Computed values

Q: What does GGA-PBEsol give for O substituting for N (next to 3 Al and 1 Ga) in GaAlN2 (P3m1) (1 in 18)?
A: The energy of substitution is -0.31 eV.

Task: estimate the GGA-PBE result for a substitutional As impurity at the Si site (AsSi) in CaGeSi (Cm, no. 8) (1 in every 12 substituted).
Answer: energy of substitution -0.22 eV

Q: What does PET-OMAD-S (machine-learned potential) give for a substitutional Bi impurity at the Te site (BiTe) in SnPbSeTe (R3m, no. 160) (1 in every 7 substituted)?
A: The energy of substitution is 1.08 eV.

Task: estimate the r²SCAN result for Al substituting for Hg (next to 1 S and 3 Se) in Hg2SSe (P3m1) (1 in 16).
Answer: energy of substitution -1.60 eV